{"compound": "hexagonal Re", "space_group": "No. 194", "system": "V in solid solution", "method": "DFT-r2SCAN", "remark": "this method missed its lab check on differences between solutes", "activation energy for vacancy-mediated diffusion at equilibrium, referenced to the most stable site [eV]": 4.58}
{"compound": "cubic Mo", "space_group": "No. 229", "system": "Sb in solid solution", "method": "optB86b-vdW on r2SCAN geometries", "remark": "the same calculation in r2SCAN missed its lab check on differences between solutes", "activation energy for vacancy-mediated diffusion at equilibrium, referenced to the most stable site [eV]": 3.95}
{"compound": "cubic W", "space_group": "No. 223", "system": "Ta in solid solution", "method": "RPBE on r2SCAN geometries", "remark": "the same calculation in r2SCAN missed its lab check on differences between solutes", "activation energy for vacancy-mediated diffusion at equilibrium, referenced to the most stable site [eV]": 6.40}
{"compound": "cubic Ir", "space_group": "No. 225", "system": "Cd in solid solution", "method": "RPBE on r2SCAN geometries", "remark": "the same calculation in r2SCAN missed its lab check on differences between solutes", "activation energy for vacancy-mediated diffusion at equilibrium, referenced to the most stable site [eV]": 3.62}